Simulation summary

## orthorhombic SrCu₅ (space group Cmcm), interstitial H atom (Hᵢ)
r²SCAN results
H binding energy (one added atom): 0.35 eV
excess volume of the cell with one added H atom over the pristine cell: 1.3 Å3
ΔM_tot of the cell on adding one H atom: 0.00 μB

## rhombohedral Gd₃Ni₂ (space group R3̄), interstitial H atom (Hᵢ)
r²SCAN results
H binding energy (one added atom): 0.95 eV
excess volume of the cell with one added H atom over the pristine cell: -2.5 Å3
ΔM_tot of the cell on adding one H atom: -0.72 μB

## TiW2B4 (space group Immm), interstitial H
r²SCAN results
H binding energy (one added atom): -1.78 eV
excess volume of the cell with one added H atom over the pristine cell: 2.7 Å3
ΔM_tot of the cell on adding one H atom: 0.00 μB

## Ni3GeSi5 (space group Imm2), interstitial H
r²SCAN results
H binding energy (one added atom): -1.55 eV
excess volume of the cell with one added H atom over the pristine cell: 7.3 Å3
ΔM_tot of the cell on adding one H atom: 0.00 μB

## cubic Sr₂Pd₆B (space group Fm3̄m), interstitial H atom (Hᵢ)
GGA-PBEsol results
H binding energy (one added atom): 0.21 eV
excess volume of the cell with one added H atom over the pristine cell: 2.8 Å3
ΔM_tot of the cell on adding one H atom: 0.00 μB

## rhombohedral Sr₃GdAl₈ (space group R3m), interstitial H atom (Hᵢ)
r²SCAN results
H binding energy (one added atom): -0.02 eV
excess volume of the cell with one added H atom over the pristine cell: 3.2 Å3
ΔM_tot of the cell on adding one H atom: 0.02 μB

## La4Ni2CdSn (space group P21/m), interstitial H
r²SCAN results
H binding energy (one added atom): 0.82 eV
excess volume of the cell with one added H atom over the pristine cell: 2.4 Å3
ΔM_tot of the cell on adding one H atom: 0.00 μB

## orthorhombic CaGdPd₆ (space group Pmma), interstitial H atom (Hᵢ)
r²SCAN results
H binding energy (one added atom): 0.55 eV
excess volume of the cell with one added H atom over the pristine cell: 2.9 Å3
ΔM_tot of the cell on adding one H atom: 0.05 μB